DFT results

According to r2SCAN+D3(BJ), Ga3Sb2P (space group Imm2) has a volume of 25.3 Å³/atom. According to DFT-LDA, orthorhombic NiTiGe (space group Pnma) has a volume of 13.1 Å³/atom.